Formula & System & Method & Remark & Transition-state level, with the zero of energy at the separated reactants [eV] & Maximum activation energy from any minimum along the reaction path [eV] \\
\hline
clean (100)-oriented TiN surface & reaction C8H17S* + H2 → OctSH + H* at a full inhibitor layer of 1-octanethiol (bound by OctSH → C8H17S* + ½ H2; 5.6 per nm²), surface cell area 1.78 nm² & rev-vdW-DF2//r²SCAN+rVV10 & r2SCAN+rVV10 missed its lab check on layers' densities and losses; a higher saddle may lie on the way & 1.11 & 0.58 \\